Calculated properties

- TaMo₃Ge₇Si in #6, Mo_Ge× (next to 4 Ge, 3 Mo and 1 Ta), 24-atom supercell, referenced to the pure elements: mBEEF (remark: doubtful: it includes the strain energy of another functional's geometry) formation energy E_f 2.06 eV
- LuScCu2O2Se2 in P4mm, neutral Cu vacancy, 32-atom cell, from the pure elements: DFT (r2SCAN) (remark: doubtful: it includes the strain energy of another functional's geometry) formation energy E_f -0.07 eV